Computed values

Task: estimate the DFT (r2SCAN) result for cubic La2 Na1 O11 Sb3 (Pn-3, No. 201).
Answer: modulus of rigidity 59 GPa and E 152 GPa

Task: estimate the DFT (r2SCAN) result for orthorhombic Ag3 Hg1 (Amm2, No. 38).
Answer: modulus of rigidity 22 GPa and E 62 GPa

Q: What does DFT (r2SCAN) give for FeIrO4 (Cmmm)?
A: The modulus of rigidity is 92 GPa and the E is 242 GPa.

Task: estimate the DFT (r2SCAN) result for Ca2Ni9Zn8 (R-3m).
Answer: modulus of rigidity 57 GPa and E 148 GPa

Task: estimate the DFT (r2SCAN) result for orthorhombic B2 Cs1 Ga2 O7 Rb1 (C2221, No. 20).
Answer: modulus of rigidity 10 GPa and E 27 GPa

Q: What does DFT (r2SCAN) give for orthorhombic Ag1 Ca1 In1 Tl1 (Pnma, No. 62)?
A: The modulus of rigidity is 24 GPa and the E is 61 GPa.

Task: estimate the DFT (r2SCAN) result for LaAuAl3 (I4mm).
Answer: modulus of rigidity 54 GPa and E 135 GPa

Task: estimate the r2SCAN+U+rVV10 result for KNi2TiO3(AsO4) (R-3).
Answer: modulus of rigidity 41 GPa and E 109 GPa

Task: estimate the DFT (r2SCAN) result for rhombohedral Ba1 C12 O8 Zr16 (R-3m, No. 166).
Answer: modulus of rigidity 71 GPa and E 178 GPa

Task: estimate the DFT (r2SCAN) result for hexagonal Al1 Sn3 Ti5 (P63/mcm, No. 193).
Answer: modulus of rigidity 75 GPa and E 185 GPa

Task: estimate the DFT (r2SCAN) result for orthorhombic Hf1 Mo1 Si1 (Pnma, No. 62).
Answer: modulus of rigidity 113 GPa and E 285 GPa

Q: What does r2SCAN+rVV10 give for β-GaS?
A: The modulus of rigidity is 23 GPa and the E is 56 GPa.

Q: What does DFT (r2SCAN) give for cubic Ca3 Ge13 Ir4 (Pm-3n, No. 223)?
A: The modulus of rigidity is 61 GPa and the E is 155 GPa.

Task: estimate the DFT (r2SCAN) result for triclinic O2 Pb1 (P-1, No. 2).
Answer: modulus of rigidity 36 GPa and E 91 GPa

Task: estimate the r2SCAN+D4 result for trigonal Cd1 H6 N2 O6 P2 (P-3, No. 147).
Answer: modulus of rigidity 17 GPa and E 46 GPa

Task: estimate the DFT (r2SCAN) result for Sc3Rh2Pt7 (P4/mmm).
Answer: modulus of rigidity 104 GPa and E 269 GPa